DFT results

Crystal & Symmetry & System & Functional & Remark & Result & experiment \\
\hline
orthorhombic Zr$_{8}$Co$_{3}$Cu & C222, orthorhombic & biaxial ε$_{∥}$ = -1%, (010) plane & r2SCAN meta-GGA & - & mean density of states in a window of roughly ±0.4 eV centred on E$_{F}$ 1.144 states/eV per atom; strain energy per atom 0.980 meV per atom; direction-averaged in-plane stress σ$_{ip}$ (positive for tension) -0.824 GPa & - \\
W2Mo2NbCrC6 & Cm & -3.6% biaxial strain in the (001) plane, other dimensions held & HSE06 hybrid DFT & - & mean density of states in a window of roughly ±0.4 eV centred on E$_{F}$ 0.220 states/eV per atom; strain energy per atom 84.34 meV per atom; direction-averaged in-plane stress σ$_{ip}$ (positive for tension) -40.45 GPa & - \\
triclinic Hf$_{2}$V$_{7}$C$_{6}$ & P1, triclinic & at the lattice parameters of Hf$_{2}$Nb$_{7}$C$_{6}$ & HSE06 hybrid DFT & - & mean density of states in a window of roughly ±0.4 eV centred on E$_{F}$ 0.416 states/eV per atom & - \\
monoclinic ZrTaSn$_{2}$S$_{8}$ & P2/m, monoclinic & at the lattice parameters of ZrTaSn$_{2}$Se$_{8}$ & HSE06+D3(BJ) & - & mean density of states in a window of roughly ±0.4 eV centred on E$_{F}$ 0.149 states/eV per atom & - \\
Ti7In4 & R-3m & +1% uniaxial strain along [0001] & DFT-LDA & - & mean density of states in a window of roughly ±0.4 eV centred on E$_{F}$ 1.362 states/eV per atom & - \\
trigonal Sn$_{4}$S$_{5}$Te$_{3}$ & P3m1, trigonal & under uniaxial strain of +2% in the [1$\bar{1}$00] direction & MGGAC & - & mean density of states in a window of roughly ±0.4 eV centred on E$_{F}$ 0.159 states/eV per atom & - \\
Hf4MnRu & Pmmn & - & DFT (PBEsol) & - & mean density of states in a window of roughly ±0.4 eV centred on E$_{F}$ 0.710 states/eV per atom & - \\
monoclinic Zr$_{6}$CN$_{4}$O & C2, monoclinic & biaxial ε$_{∥}$ = -1.5%, (001) plane & r2SCAN meta-GGA & - & mean density of states in a window of roughly ±0.4 eV centred on E$_{F}$ 0.288 states/eV per atom; strain energy per atom 8.117 meV per atom; direction-averaged in-plane stress σ$_{ip}$ (positive for tension) -7.036 GPa & - \\
hexagonal Hf$_{2}$RuAl$_{3}$ & P6$_{3}$/mmc, hexagonal & under uniaxial strain of +1.2% in the [11$\bar{2}$0] direction & HSEsol & - & mean density of states in a window of roughly ±0.4 eV centred on E$_{F}$ 0.531 states/eV per atom; strain energy per atom 1.355 meV per atom; uniaxial stress (+ tensile, − compressive) 2.353 GPa & - \\
orthorhombic TaMoWReSe$_{8}$ & Pmm2, orthorhombic & - & SCAN & - & mean density of states in a window of roughly ±0.4 eV centred on E$_{F}$ 0.376 states/eV per atom & - \\
cubic LaRu$_{4}$Sb$_{12}$ & Im$\bar{3}$, cubic & - & WC & - & mean density of states in a window of roughly ±0.4 eV centred on E$_{F}$ 0.508 states/eV per atom & - \\
trigonal Zr$_{3}$S$_{2}$Se$_{2}$Te$_{2}$ & P$\bar{3}$m1, trigonal & P$\bar{3}$m1 ordering, 17% unlike pairs & TM & - & mean density of states in a window of roughly ±0.4 eV centred on E$_{F}$ 0.281 states/eV per atom & - \\
cubic manganic fluoride & Pm$\bar{3}$m, cubic & spins antiparallel between neighbouring (111) planes & r2SCAN meta-GGA & - & mean density of states in a window of roughly ±0.4 eV centred on E$_{F}$ 0.608 states/eV per atom; largest atomic spin magnetic moment 3.307 μ_B & MnF3 (monoclinic, C2/c): ordered moment = 4 μB (for Mn, neutron diffraction) \\
ZrTa5B6 & C2/m & -2% biaxial strain in the (001) plane & r2SCAN meta-GGA & - & mean density of states in a window of roughly ±0.4 eV centred on E$_{F}$ 0.185 states/eV per atom; strain energy per atom 16.52 meV per atom; direction-averaged in-plane stress σ$_{ip}$ (positive for tension) -10.79 GPa & - \\
orthorhombic TaSnSi$_{6}$C$_{4}$Ge$_{4}$ & Amm2, orthorhombic & - & DFT (PBEsol) & - & mean density of states in a window of roughly ±0.4 eV centred on E$_{F}$ 0.296 states/eV per atom & - \\
C4N5Se3 & P-1 & +2% biaxial strain in the (001) plane & DFT-LDA & doubtful: the average over energy may be far from the value at the Fermi level itself, and can even change the other way & mean density of states in a window of roughly ±0.4 eV centred on E$_{F}$ 0.196 states/eV per atom & - \\